{"compound": "hexagonal LiGdIn", "space_group": "P6_3/mmc, no. 194", "method": "r2SCAN", "compression modulus [GPa]": 45}
{"compound": "orthorhombic CsBi2CuS4", "space_group": "Cmc2_1, no. 36", "method": "r2SCAN+rVV10", "net magnetization [μB/atom]": 0.0}